r2SCAN gives Ti₆O [P3̄1m, no. 162] a ρ_calc of 4.72 g/cm³, a cohesive energy of the solid of 5.28 eV atom⁻¹ and an electronic DOS g(E_F) of 0.625 per eV per atom.
r2SCAN gives K(HF)(H₂PO₄) [P2₁/c, no. 14] a net spin moment of 0.00 μB per atom.
HSE06 predicts that Sr2InTaO6 [P21/c] has a net spin moment of 0.00 μB per atom.
r2SCAN+U predicts that In3MoO7 [P21] (remark: the magnetic order is undecided) has a maximum atomic magnetic moment μ_max of 0.48 μB and a saturation magnetization of 0.09 T.
r2SCAN+rVV10 gives Sc₁₁Co₄In₉ [Cmmm, no. 65] a maximum atomic magnetic moment μ_max of 1.06 μB, a saturation magnetization of 0.00 T, a magnitude of the spin polarisation P at the Fermi energy of 0.00 % and a magnetic energy difference ΔE = E_other − E_FM (lowest-energy other order) of -7 meV per magnetic atom.
r2SCAN+U gives AgTaWO₆ [R3, no. 146] a ΔH_f of -2.25 eV atom⁻¹.
r2SCAN gives Ti5NbMn4 [P4/mmm] a ΔH_f of -0.08 eV atom⁻¹.
r2SCAN gives HoPtSi [Pnma, no. 62] an average volume per atom of 18.3 Å^3/atom.
r2SCAN gives Zr3Co2Ge3 [Cmcm] a ρ_calc of 7.71 g/cm³, an energy relative to competing phases of 26 meV per atom, a cohesive energy of the solid of 5.47 eV atom⁻¹ and an electronic DOS g(E_F) of 0.58 per eV per atom.
r2SCAN gives Ca2Pt7AlAs3 [I-4m2] (remark: with spin-orbit coupling) an energy relative to competing phases of 32 meV per atom.
r2SCAN+rVV10, from the elastic constants predicts that BaTl8 [I4/mmm] has a longitudinal elastic wave velocity of the polycrystalline aggregate of 2.14 km s⁻¹, a polycrystalline shear wave velocity v_s of 0.99 km s⁻¹ and a Θ_D (elastic) of 105 K.
r2SCANh predicts that La₈Ag₇AuO₁₆ [P1̄, no. 2] has a net spin moment of 0.00 μB per atom.
r2SCAN gives Zr₅NiSb₉ [P4/n, no. 85] a net spin moment of 0.00 μB per atom.
r2SCAN gives the (001) surface of W5Si3 [I4/mcm] a surface energy per unit area of 2.44 J/m².
r2SCAN+rVV10 gives RbGa3 [I-4m2] a net spin moment of 0.00 μB per atom.
G0W0 from r2SCAN (with r2SCAN's spin-orbit coupling added) gives perovskite KTaO₃ a computed direct QP gap (G₀W₀+SOC) of 4.39 eV and a computed E_g,dir − E_g (G0W0+SOC) of 0.65 eV.
r2SCAN gives CeHfO4 [C2/c] an average volume per atom of 12.8 Å^3/atom.
r2SCAN gives MgBeO₂ [I4̄2d, no. 122] an average volume per atom of 9.0 Å^3/atom.
r2SCAN predicts that Sr7CaRu8F48 [P-1] has an average volume per atom of 12.7 Å^3/atom.
r2SCAN+rVV10 predicts that CaLaMgTaO₆ [Pc, no. 7] has a ΔH_f of -3.47 eV atom⁻¹.
r2SCAN predicts that Zr3As [P42/n] has a G of 63 GPa and an elastic modulus of 161 GPa.
r2SCAN predicts that Y₆AgS₄ [C2/m, no. 12] has a ΔH_f of -1.66 eV atom⁻¹.
r2SCAN predicts that clinopyroxene CaZnGe₂O₆ has a ρ_calc of 4.82 g/cm³, an energy relative to competing phases of 10 meV per atom and a cohesive energy of the solid of 4.99 eV atom⁻¹.
r2SCAN gives the (30-31) surface of CaCu5-type YFe5 [P6/mmm] a surface energy per unit area of 2.03 J/m².